Formula	Space group	Case	Functional	Remark	Result
reaction Rh(EtCp)(chd)* + H* → Rh(chd)* + EtCpH* on Rh(211)	-	EtCpH: 1-ethylcyclopentadiene, chd: 1,3-cyclohexadiene	harmonic transition-state theory on optB88-vdW//rev-vdW-DF2	the same calculation in rev-vdW-DF2 missed its lab check on barriers; the path may rise further; only an estimate, as no saddle converged	log10 of the reverse rate constant in s⁻¹ at 300 °C, per site at unit coverages -22.0
monoclinic HfO2	P21/c	interstitial Ni, net spin 0 μB at charge +2 and 1 μB at charge +1	HISS + one-dimensional multiphonon theory with HSE06 coupling	a lower electronic state was found; other routes probably dominate; depends on where the coupling is taken; such values missed their lab check badly, and real capture can be far faster	direct multiphonon electron capture cross-section at room temperature, charge state +2 2.3e-23 cm²